Simulation summary

DFT (r2SCAN) gives the 119Sn Mössbauer spectrum of Rh3PdSn4 (Pm) a mean isomer shift against CaSnO3 or SnO2 of 1.78 mm/s.
DFT (r2SCAN) predicts that the 119Sn Mössbauer spectrum of Na2LaCeSn2 (P-6m2) has a mean isomer shift against CaSnO3 or SnO2 of 1.93 mm/s.
DFT (r2SCAN) gives the 119Sn Mössbauer spectrum of Cs2KNaSn4 (Cmcm) a mean isomer shift against CaSnO3 or SnO2 of 2.34 mm/s.
DFT (r2SCAN) gives the 119Sn Mössbauer spectrum of Sr2Ag3Sn6 (P-62m) a mean isomer shift against CaSnO3 or SnO2 of 2.31 mm/s.
DFT (r2SCAN) gives the 119Sn Mössbauer spectrum of Sr2MgZn4Sn3 (P-4m2) a mean isomer shift against CaSnO3 or SnO2 of 1.80 mm/s.
r2SCAN+rVV10 gives the 119Sn Mössbauer spectrum of Sn3SeS3 (P2_1/m) a mean isomer shift against CaSnO3 or SnO2 of 2.60 mm/s.
r2SCAN+rVV10 gives the 119Sn Mössbauer spectrum of Sn6Te5Se (C2/m) a mean isomer shift against CaSnO3 or SnO2 of 3.52 mm/s.
r2SCAN+rVV10 gives the 119Sn Mössbauer spectrum of BiSnSe (P3m1) a mean isomer shift against CaSnO3 or SnO2 of 3.41 mm/s.
DFT (r2SCAN) predicts that the 119Sn Mössbauer spectrum of Mg2Pt3Sn2 (R3m) has a mean isomer shift against CaSnO3 or SnO2 of 1.50 mm/s.
DFT (r2SCAN) gives the 119Sn Mössbauer spectrum of La2Pd3AuSn4 (P-4m2) a mean isomer shift against CaSnO3 or SnO2 of 1.74 mm/s.
DFT (r2SCAN) gives the 119Sn Mössbauer spectrum of YNiSn2 (Cmcm) a mean isomer shift against CaSnO3 or SnO2 of 1.69 mm/s.
r2SCAN+rVV10 gives the 119Sn Mössbauer spectrum of Sn4SF6 (Cmc21) a mean isomer shift against CaSnO3 or SnO2 of 3.43 mm/s.
DFT (r2SCAN) gives the 119Sn Mössbauer spectrum of Fe3Sn7 (Im-3m) a mean isomer shift against CaSnO3 or SnO2 of 2.28 mm/s.
DFT (r2SCAN) predicts that the 119Sn Mössbauer spectrum of TmZnSn2 (P4/nmm) has a mean isomer shift against CaSnO3 or SnO2 of 2.12 mm/s.
DFT (r2SCAN) predicts that the 119Sn Mössbauer spectrum of La5Mg8Sn8 (C2/m) has a mean isomer shift against CaSnO3 or SnO2 of 1.84 mm/s.
r2SCAN+rVV10 gives the 119Sn Mössbauer spectrum of Sr14Sn3P12 (R3) a mean isomer shift against CaSnO3 or SnO2 of 1.96 mm/s.